With PBE, we obtain for Mo2TiB6 in R-3m, No. 166 a volume per atom of 9 Å3/atom. Calculations on zinc-blende SiGe (biaxially strained by -1.6% in the (001) plane) with PET-OMat-S (machine-learned potential) yield a lowest ω_opt(Γ) (< 0 if imaginary) of 406.7 1/cm, an orientation-averaged phonon thermal conductivity at 300 K of 118.3 W m-1 K-1, an in-plane (⊥ c) lattice thermal conductivity at 300 K of 116.0 W m-1 K-1, a c-axis component of the lattice thermal conductivity tensor at 300 K of 123.0 W m-1 K-1 and a mean phonon thermal conductivity κph at 300 K, excluding phonon-isotope scattering of 162.8 W m-1 K-1.